Simulation summary

barium silver manganese sulfide (BaAg2MnS4) [#23], applied [001]–[100] shear of +1.5% | r2SCAN | net magnetization: 0.40 μB/atom